Computed values

Calculations on an ordered monolayer of the amine C4H11N (R-NH2 → RNH2*, R = butyl) on pristine MgO(100) (grafting density 3.79 molecules/nm², 1 per simulation cell) with rev-vdW-DF2 (remark: this kind of calculation missed its lab check; such changes were mostly too negative) yield a change in work function after coating, taken as the vacuum-level step with band bending neglected of -1.57 eV.

With HSE06 ΔSCF on r²SCAN+rVV10 geometries, we obtain for a C atom (in C9H21O3Ti; bonded to 3 H and C; one of 6 alike) of the adsorbed product of the step Si-H* + Ti(OiPr)4 → Si-Ti(OiPr)3* + iPrOH on Si0.5Ge0.5(100)-(2×1) with the dangling bond of every dimer atom saturated by one H (0.82 nm⁻² coverage) (remark: its lab check passed, but had no case like this; one random arrangement of the alloy; the product may have lower forms) an E_B(C 1s) (adsorbate-free surface E_vac = 0, calibrated to one experimental line) of 289.85 eV.

Calculations on an As dangling bond with mixed Al/Ga/In back bonds (one of each) near the As-terminated In0.5Ga0.5As(001)/Al2O3 interface (1.1 Å into the In0.5Ga0.5As from interface 1, the upper As-terminated (001) face of In0.5Ga0.5As against Al2O3, total charge 0, reaction: among the atoms of As• + NH3, a step that breaks As-As and N-H and forms As-H and As-N) with r²SCAN + transition-state theory with a kT/h prefactor (remark: one path at one site in one model; a more direct path may be much lower; not checked against measurements) yield a decadic logarithm of the forward rate constant in 1/s, corrected for zero-point energy, at 125 °C of 0.8, a decadic logarithm of the forward rate constant in 1/s, corrected for zero-point energy, at 400 °C of 6.0, a common logarithm of the zero-point-corrected back-reaction rate in s⁻¹ at 125 °C of 8.2 and a common logarithm of the zero-point-corrected back-reaction rate in s⁻¹ at 400 °C of 10.4.

Calculations on C at an interstitial site next to a Pt substitutional (C_i–Pt_Si) in Si (total magnetization (μB): 1 for q = +1, 0 for q = 0, metastable minimum for q = +1) with DD-r²SCAN (remark: the same atoms are lower as another defect; the spin is unsure; such values missed their lab check) yield a vertical emission energy for radiative capture of an electron by the defect in charge state +1 of 0.91 eV, a vertical excitation energy from the defect level to the CBM, initial charge state 0 of 1.10 eV, a photon energy of vertical emission on hole capture at charge 0, if radiative of 0.05 eV and a vertical photoionisation energy for hole release from charge state +1 of 0.24 eV.